Simulation summary

rutile FeF2 in P4_2/mnm, no. 136, +3.38% [110]/[001] shear strain
functional: r²SCAN+rVV10
remark: doubtful: it includes the strain energy of another functional's geometry
strain-induced change in total energy: 1.442 meV per atom

Cr2ZrTiN4 in Pmm2, no. 25, uniaxial ε_[010] = +1.5%, ε⊥ = 0
functional: MACE-MPA-0 (machine-learned potential)
strain-induced change in total energy: 2.454 meV per atom
stress along the uniaxial loading direction (positive for tension): 5.164 GPa

SrAl4 in I4/mmm, no. 139, uniaxially strained by -1.5% along [001]
functional: PET-MAD-S 1.6 (machine-learned potential)
strain-induced change in total energy: 1.382 meV per atom
stress along the uniaxial loading direction (positive for tension): -1.300 GPa

Si3Ge5 in P-43m, no. 215, under biaxial strain of +1% in the (001) plane
functional: Tersoff (force field)
strain-induced change in total energy: 2.042 meV per atom
average in-plane normal stress (+ tensile, − compressive): 1.495 GPa

CdZnSeTe in Pmm2, no. 25, +2% (001) biaxial strain, out-of-plane dimension fixed
functional: LDA
strain-induced change in total energy: 7.344 meV per atom
average in-plane normal stress (+ tensile, − compressive): 2.239 GPa

Hf2ZrSe6 in P-3m1, no. 164, +1.6% (0001) biaxial strain, out-of-plane dimension fixed
functional: SevenNet-0+D3(BJ) (machine-learned potential)
strain-induced change in total energy: 4.778 meV per atom
average in-plane normal stress (+ tensile, − compressive): 1.931 GPa

In2GaAlO6 in Cm, no. 8, +1% (100) biaxial strain, out-of-plane dimension fixed
functional: PBE
strain-induced change in total energy: 1.819 meV per atom
average in-plane normal stress (+ tensile, − compressive): 2.739 GPa

WMoSe4 in P-6m2, +2% biaxial strain in the (0001) plane, other dimensions held
functional: GFN1-xTB (tight binding)
remark: doubtful: it relaxed to a cell whose proportions differ from the given one's by over 8%
strain-induced change in total energy: 8.395 meV per atom
average in-plane normal stress (+ tensile, − compressive): 3.368 GPa